| compound | symmetry | system | functional | result | measured |
|---|---|---|---|---|---|
| GaZn₂SrSi | I4mm | - | r2SCAN+D4 | atomic volume 19 A^3/atom | - |
| InNiCoMn | F4̄3m | - | r²SCAN | lowest Γ-point phonon frequency excluding acoustic modes (imaginary reported as negative) 196.3 cm-1 | - |
| SbN₂F₅ | Immm | - | TASK | me* 1.49 m0 | - |
| dinickel boride (Ni₂B) | I4/mcm | at 3 GPa | HSE | theoretical energy band gap 0.0 eV | Ni2B (I4/mcm) at ambient pressure: band gap 0 eV (metallic, no gap) |